Crystal  Symmetry  Theory  Result
RhVS3  P2/m, No. 10  r2SCAN+rVV10  theoretical density 4.94 g/cm^3; formation energy ΔE_cp relative to the most competing phases 61 meV/atom; atomization energy per atom 4.89 eV atom⁻¹; electronic density of states at the Fermi level N(E_F) 0.33 per eV per atom
Mn2GeTaSe6  Pm, No. 6  r2SCAN+rVV10  volume per atom 22.5 Å^3/atom